Computed values

Q: What does DFT (r2SCAN) give for C15 ZrMo2 [Fd-3m]?
A: The density of states N(E) averaged over approximately EF ± 0.4 eV is 0.562 states/eV per atom.

Q: What does DFT-PBEsol give for a sulfur-for-selenium substitution (4-fold site) in titanium selenide (Ti3Se4) [P63/m, no. 176] (site fraction 1/16)?
A: The density of states N(E) averaged over approximately EF ± 0.4 eV is 0.555 states/eV per atom.

Q: What does DFT (r2SCAN) give for the neutral nickel vacancy in CrB-type nickel monoboride (24-atom supercell)?
A: The density of states N(E) averaged over approximately EF ± 0.4 eV is 0.313 states/eV per atom.

Task: estimate the DFT-PBEsol result for B substituting for Si (next to 1 Ge and 3 Si) in SnGeSi [P3m1] (12.5% B).
Answer: density of states N(E) averaged over approximately EF ± 0.4 eV 0.142 states/eV per atom

Q: What does DFT-PBE give for a cadmium-for-indium substitution (site 3 of 5) in La-In-Pb compound La3In8Pb [Pmmm, no. 47] (12.5% Cd doping) (remark: doubtful)?
A: The density of states N(E) averaged over approximately EF ± 0.4 eV is 0.485 states/eV per atom.

Q: What does DFT (r2SCAN) give for C2GeSi2Sn [P3m1, no. 156]?
A: The density of states N(E) averaged over approximately EF ± 0.4 eV is 0.093 states/eV per atom.

Q: What does DFT-PBEsol give for an oxygen-for-nitrogen substitution in cubic scandium nitride (site fraction 1/16)?
A: The density of states N(E) averaged over approximately EF ± 0.4 eV is 0.070 states/eV per atom.

Q: What does r²SCAN+rVV10 give for vanadium tin selenide (VSnSe4) [P2/m, no. 10]?
A: The density of states N(E) averaged over approximately EF ± 0.4 eV is 0.523 states/eV per atom, the degree of spin polarisation around EF is 58.02 % and the highest spin moment of any atom is 1.476 μ_B.

Task: estimate the r²SCAN+D3(BJ)-ATM result for a tin-for-germanium substitution in C3GeSi4 [Amm2, no. 38] (site fraction 1/4).
Answer: density of states N(E) averaged over approximately EF ± 0.4 eV 0.100 states/eV per atom

Q: What does DFT-PBEsol give for a neutral O vacancy in cubic ReO3 [Pm-3m] (32-atom cell) (remark: doubtful)?
A: The density of states N(E) averaged over approximately EF ± 0.4 eV is 0.340 states/eV per atom.

Q: What does DFT (r2SCAN) give for a vanadium-for-tantalum substitution in Ta-Nb-W-Ru compound TaNb2WRu2 [P4mm, no. 99] (site fraction 1/4)?
A: The density of states N(E) averaged over approximately EF ± 0.4 eV is 0.876 states/eV per atom.

Q: What does PBE+D3(BJ) give for a chlorine-for-selenium substitution (site 2 of 2) in Pt3S2Se4 [P-3m1, no. 164] (site fraction 1/16)?
A: The density of states N(E) averaged over approximately EF ± 0.4 eV is 0.266 states/eV per atom.

Task: estimate the DFT-PBE result for a nitrogen-for-oxygen substitution in rutile tungsten dioxide [P42/mnm, no. 136] (25% N doping).
Answer: density of states N(E) averaged over approximately EF ± 0.4 eV 0.438 states/eV per atom

Q: What does DFT-PBEsol give for KCo2In9 [P6/mmm]?
A: The density of states N(E) averaged over approximately EF ± 0.4 eV is 0.313 states/eV per atom.

Q: What does DFT-PBE give for ZrTaSi4 [Pm]?
A: The density of states N(E) averaged over approximately EF ± 0.4 eV is 0.410 states/eV per atom.

Task: estimate the DFT-PBEsol result for the Mg-Au compound Mg5Au [R32, no. 155] (remark: doubtful).
Answer: density of states N(E) averaged over approximately EF ± 0.4 eV 0.344 states/eV per atom